Compound  Symmetry  Functional  Result
Ba4Ge2Te5Se3  P1  r2SCAN+rVV10 shifted to the HSE06 gap  theoretical E_onset − Eg 0.24 eV; direct absorption edge (α = 10 μm⁻¹) 2.49 eV; α_direct at λ = 589 nm 4.5 per μm; ideal solar cell efficiency for a 0.5 μm thick absorber with direct absorption only 25.6 %
ZnSbF5  Cc  r2SCAN shifted to the HSE06 gap  direct absorption edge (α = 1 μm⁻¹) 5.59 eV; theoretical E_onset − Eg 0.21 eV; direct absorption edge (α = 10 μm⁻¹) 5.71 eV; α_direct at λ = 589 nm 0.00 per μm; ideal solar cell efficiency for a 0.5 μm thick absorber with direct absorption only 0.0 %
CuPtGaO4  Imma  r2SCAN  E_above_hull 76 meV atom⁻¹; energy of cohesion 4.50 eV atom⁻¹; ρ 8.43 g cm⁻³; formation energy with SOC -1.118 eV atom⁻¹
Ba4HfTi3O12  I4mm  HSE06  theoretical bandgap energy 3.59 eV